DFT results

With r2SCAN+SOC + Boltzmann transport with a constant mean free path, we obtain for Ba3Pt4Al4 (Cmcm, No. 63) (geometry optimized at the r²SCAN level, axis convention b < a < c) (remark: the same calculation in r2SCAN missed its lab check) an ordinary R_H at 295 K (H ∥ a, low-field limit, negative if electron-like) of -9.92 ×10⁻¹⁰ m³/C, an ordinary R_H at 295 K (H ∥ b, low-field limit, negative if electron-like) of -8.30 ×10⁻¹⁰ m³/C, a 295 K low-field ordinary Hall coefficient (B along c, electrons negative, holes positive) of 8.39 ×10⁻¹⁰ m³/C and a low-field ordinary Hall constant at 295 K, averaged over field directions (positive if hole-like) of -3.28 ×10⁻¹⁰ m³/C.